Computed values

We ran DFT-LDA on Li substituting for Si (site 1 of 2) in SiO2 [C2/m] (1 in 12) and found that its cell spin magnetic moment is 1 μB and its largest local magnetic moment (spin contribution) is 0.235 μB.
We ran DFT (PBEsol) on tetragonal CaNi₄Ge₆ [No. 121] and found that its lowest zone-center optical phonon frequency (negative if imaginary) is 55.49 cm-1.
We ran HISS on orthorhombic MnPt₃O₆ [No. 65] (remark: not the ground state) and found that its calculated width of the largest electronic gap close to E_F is 1.749 eV, its calculated energy separation between the highest filled and lowest empty states is 1.749 eV and its largest local magnetic moment (spin contribution) is 4.507 μB.
We ran DFT (PBEsol) on the (100) surface of orthorhombic ScBiO₃ [No. 62] (8.8 Å film) and found that its specific surface energy is 0.93 J/m2.
When the (001) surface of cubic NaMoF₆ [No. 225] (12.6 Å film) is calculated with r2SCAN+rVV10, the work function Φ is 5.89 eV.
When the (110) surface of TiNb4Mo5 [P4/mmm] (6.8 Å film) is calculated with r2SCAN meta-GGA, the specific surface energy is 2.69 J/m2.
When a La dopant on a Sr site (LaSr) (site 1 of 2) in trigonal Sr₃Fe₂CoO₉ [No. 164] (1 in 9) is calculated with HSE06 hybrid DFT (remark: doubtful: the cells may be in different spin or electronic states, so their differences needn't come from the stated change), the density of states within about 0.4 eV of the Fermi energy is 0.085 states/eV per atom, the spin polarisation in the vicinity of the Fermi level is 98.11 %, the cell spin magnetic moment is 34 μB and the largest local magnetic moment (spin contribution) is 3.580 μB.
When the (001) surface of monoclinic NaSnF₂Cl [No. 11] (7.7 Å film) is calculated with HISS (remark: doubtful: it includes the strain energy of another functional's geometry), the specific surface energy is 0.10 J/m2.
We ran PET-MAD-S 1.6 (machine-learned potential) on an Y dopant on a La site (YLa) in tetragonal LaCu₂Zn₄ [No. 139] (1 in 4) and found that its substitution energy E_sub is -0.18 eV.
We ran PET-OMat-S (machine-learned potential) on orthorhombic Mg₂Hf₂ZnCd₃ [No. 69] and found that its average volume per atom is 20.5 Å^3/atom.
We ran HSE12 on SrMo8C9 [Cc] (middle pair) and found that its density of states within about 0.4 eV of the Fermi energy is 0.309 states/eV per atom.
We ran r2SCAN meta-GGA on the (11-20) surface of Ba2Au6ZnGa [R-3m] (10.3 Å film) and found that its mean nearest-neighbour (NN) spacing is 2.701 angstrom, its geometric slab thickness excluding atomic radii is 9.549 angstrom and its smallest interatomic separation is 2.506 angstrom.
We ran DFT (PBEsol) on a neutral Pd vacancy in VPt6Pd [P4/mmm] (32-atom cell, from the pure elements) and found that its E_form is 1.15 eV.
We ran DFT (PBEsol) on As substituting for W in ZnWO4 [P2/c] (1 in 4) and found that its substitution energy E_sub is 5.84 eV.
We ran DFT-LDA on the (110) surface of tetragonal MoRhPt [No. 107] (9.7 Å film) (remark: doubtful: it includes the strain energy of another functional's geometry) and found that its specific surface energy is 3.12 J/m2.
We ran r2SCAN+rVV10 on a Ni dopant on a Pd site (NiPd) in orthorhombic PtPdSi [No. 62] (1 in 8) and found that its density of states within about 0.4 eV of the Fermi energy is 0.189 states/eV per atom.
We ran PBEsol+D3 on trigonal Zn₃SSe₂ [No. 157] and found that its calculated width of the largest electronic gap close to E_F is 1.385 eV and its calculated energy separation between the highest filled and lowest empty states is 1.385 eV.
When a Hf dopant on a Sc site (HfSc) in trigonal ScIn₂N₃ [No. 164] (1 in 4) is calculated with AM05, the calculated width of the largest electronic gap close to E_F is 1.006 eV and the calculated energy separation between the highest filled and lowest empty states is 0.000 eV.
We ran HSEsol on a (010) film of Hg3ZnS4 (about 8 Å thick (on the ordered crystal's own axes)) and found that its calculated minimum direct band gap is 1.878 eV.
When rhombohedral Sc₄Rh₂Ga [No. 166] is calculated with vdW-DF3-opt1, the density of states within about 0.2 eV of the Fermi energy is 0.612 states/eV per atom.
We ran r2SCAN meta-GGA on Sc substituting for Ta (site 1 of 3) in Ta3Nb5C4 [P3m1] (1 in 12) and found that its density of states within about 0.4 eV of the Fermi energy is 0.381 states/eV per atom.
When the (100) surface of monoclinic Ni₄ZnAl [No. 12] (15.3 Å film) is calculated with WC (remark: doubtful: it includes the strain energy of another functional's geometry), the specific surface energy is 2.45 J/m2.
When Ga substituting for Sn (site 1 of 5) in Sn5Ge2Si5 [P1] (1 in 10) is calculated with TM (remark: doubtful: it includes the strain energy of another functional's geometry), the substitution energy E_sub is -0.16 eV.
When the (100) surface of orthorhombic TaWO₄ [No. 31] (6.9 Å film) is calculated with DFT (PBEsol) (remark: doubtful: the cell isn't fully relaxed), the work function Φ is 3.64 eV.
When the (101̄0) surface of rhombohedral LiInSe₂ [No. 166] (9.0 Å film) is calculated with mBEEF (remark: doubtful: it includes the strain energy of another functional's geometry), the specific surface energy is 0.76 J/m2.
We ran r2SCAN meta-GGA on the (111) surface of cubic Hf₆In₂S [No. 225] (10.5 Å film) and found that its mean nearest-neighbour (NN) spacing is 2.617 angstrom, its geometric slab thickness excluding atomic radii is 8.056 angstrom and its smallest interatomic separation is 2.424 angstrom.
We ran PET-OMat-S (machine-learned potential) on MnRh2Al3 [P4/mmm] and found that its average volume per atom is 13.3 Å^3/atom.
When triclinic In₆CPN [No. 2] is calculated with PET-MAD-S 1.6 (machine-learned potential), the formation energy is 0.28 eV per atom.
When the (100) surface of orthorhombic K₂AgVSe₄ [No. 70] (4.4 Å film) is calculated with PET-OMat-S (machine-learned potential), the specific surface energy is 0.65 J/m2.
When the (10-10) surface of PdAuSb2 [P-3m1] (7.4 Å film) is calculated with r2SCAN+SOC, the specific surface energy is 0.51 J/m2.
When the (112̄0) surface of rhombohedral BaOsF₆ [No. 148] (7.5 Å film) is calculated with r2SCAN meta-GGA, the specific surface energy is 0.25 J/m2.
We ran r2SCAN meta-GGA on Ag7HgAl4 [C2/m] (far pair) and found that its density of states within about 0.4 eV of the Fermi energy is 0.242 states/eV per atom.